Calculated properties

When trigonal ordered CuGa$_{0.5}$Al$_{0.5}$O$_{2}$ (space group P$\bar{3}$m1) (biaxially strained by +0.8% in the (0001) plane) is calculated with PET-MAD-S 1.6 (machine-learned potential), the volume is 11 A^3/atom. We ran r2SCAN meta-GGA on CO$_{2}$-III (P = 2 GPa) and found that its hole effective mass (harmonic mean over directions) is 2.546 m_e. When Ca2LaNbO6 (space group P21/c) (-0.5% uniaxial strain along [001]) is calculated with r2SCAN meta-GGA, the hole effective mass (harmonic mean over directions) is 3.093 m_e, the E$_{strain}$ is 0.172 meV atom⁻¹ and the applied uniaxial stress (σ > 0 for tension) is -0.642 GPa. We ran vdW-DF-cx on hexagonal BaCaNH (space group P6$_{3}$mc) (+2.4% uniaxial strain parallel to [0001]) (remark: doubtful) and found that its hole effective mass (harmonic mean over directions) is 1.728 m_e. When trigonal ZrMo$_{2}$CrN$_{4}$ (space group P3m1) is calculated with MACE-MPA-0 (machine-learned potential), the lowest q = 0 optical phonon frequency ν$_{opt}$ (minus sign if imaginary) is 85.42 1/cm. When Fr2CuCl5 (space group P4/mmm) is calculated with DFT (PBEsol), the DOS within ~0.2 eV of E$_{F}$ is 0.510 states/eV per atom and the spin polarization near E$_{F}$ is 42.99 %. When CdAsP (space group C2) is calculated with DFT-LDA, the DOS within ~0.2 eV of E$_{F}$ is 0.299 states/eV per atom. We ran DFT (PBEsol) on Al3BAs4 (space group R3m) and found that its electron band mass is 0.10 m_e.